compound & space group & system & method & remark & electron affinity [eV] \\
\hline
tetragonal ordered Cd0.2Hg0.8Te(100) surface & #119 & 9.2-Å-thick slab & GGA-PBEsol & - & 4.27 \\
rhombohedral YInSe3 (yttrium indium selenide) & #160 & freestanding sheet, 1L & DFT-LDA & doubtful & 4.63 \\